Compound, Functional, Remark, Shortest interatomic distance to N at the top of the lowest hopping barrier [angstrom], "Adatom height at the transition state of the easiest hop, relative to the clean surface's outermost atom [angstrom]", Bader charge at the saddle point of the lowest-barrier hop [e], Size of the adatom's Hirshfeld spin moment at the activated state of the easiest hop [Bohr magnetons]
B adatom on bare ZrN(100), r2SCAN+rVV10, the program warned about an electronic state, 2.31, 1.56, -0.62, 0.00